{"formula": "Rh(CH2CHCH)(CO)2* dissociation into Rh(CO)2* and CH2CHCH* on O-precovered Rh(111) (9.9 O/nm²)", "case": "surface cell area 1.01 nm²", "xc": "rev-vdW-DF2", "remark": "the layer rearranges into a higher form than its reference, and a lower one may exist; the search may have missed a lower arrangement of the layer", "Rh-C distance in the transition state (breaking bond) [Å]": 3.20, "magnitude of the transition state's imaginary frequency (rigid slab) [cm-1]": 120, "net Bader charge on the adsorbate in the transition state [e]": 0.12, "zero-point correction to the forward barrier [eV]": -0.09}